We ran RPBE on rescaled rev-vdW-DF2 geometries on Ni in place of one W atom 1.5 Å below the W(100) surface (remark: the same calculation in rev-vdW-DF2 missed its lab check on pure metals) and found that its energy of substituting an atom from ferromagnetic solid nickel for tungsten, with the removed atom going to solid tungsten is 0.85 eV and its energy of segregation from the corresponding site 4.6 Å deep to this site (negative if favorable) is -0.28 eV.
When one aluminum atom incorporated on the cobalt sublattice of CoSi2 at 1.9 Å below the Co/Si-terminated (110) face is calculated with RPBE on rescaled rev-vdW-DF2 geometries (remark: the same calculation in rev-vdW-DF2 missed its lab check on pure metals; metastable, as the impurity lies lower away from the site), the incorporation energy of Al in place of Co with respect to crystalline Al and ferromagnetic crystalline Co is 2.22 eV and the energy of segregation from the corresponding site 3.8 Å deep to this site (negative if favorable) is -0.04 eV.
We ran r2SCAN+rVV10 on rescaled rev-vdW-DF2 geometries on Ru in place of one N atom in the top plane of the TiN(100) surface (Ru relaxes off the site) (remark: the same calculation in rev-vdW-DF2 missed its lab check on pure metals) and found that its substitution energy (Ru taken from solid Ru, N returned to gaseous NH3 minus 3/2 H2) is 3.51 eV and its energy of segregation from the corresponding site 4.3 Å deep to this site (negative if favorable) is -4.22 eV.
We ran rev-vdW-DF2 on N in place of one Al atom 2.9 Å below the Al-terminated NiAl(100) surface (N relaxes off the site) (remark: this method missed its lab check on pure metals; the clean slab may be magnetic; run without spin, though it may be magnetic; a host atom moved far off its site; metastable, as a structure with a displaced host atom lies lower) and found that its ΔE for host + NH3(g) → host with N in place of one Al + 3/2 H2(g) + Al(s) is 2.88 eV.